Calculated properties

Task: estimate the HSE06 on r²SCAN geometries result for a Zn atom (bonded to 4 O; 2.54 Å from the defect) at interstitial H (charge -1; as a hydroxyl; nearest metals Zn at 2.5 Å, Zn at 2.5 Å, Zn at 3.3 Å, Zn at 3.4 Å and Zn at 3.6 Å) in amorphous Ga-Zn oxide (Ga:Zn = 1:5) (remark: such values missed their lab check; a learned potential made the glass; it may ionize in a larger cell; metals trap two of the electrons, and in HSE06 such forms are almost never as stable as charge +1).
Answer: nuclear quadrupole coupling constant C_Q of ⁶⁷Zn 13.1 MHz